a TaTiSi₂(100) slab in Cmmm (7.1 Å thick film) was studied in PBE, where its electron work function equals 4.08 eV.

Within r²SCAN, the (110) surface of NiSi2 in Fm-3m (9.6 Å film) is found to have an electron work function of 4.82 eV. Experiment gives NiSi2 (Fm-3m) a work function of 5.03 eV.